DFT results

Calculations on Cu2PtSc [P4/mmm, #123] with DFT-r2SCAN yield a magnetic moment per atom of 0.00 μB/atom.

With r2SCAN+rVV10, we obtain for Li7Nb5O30Ti7 [P3, #143] a magnetic moment per atom of 0.00 μB/atom.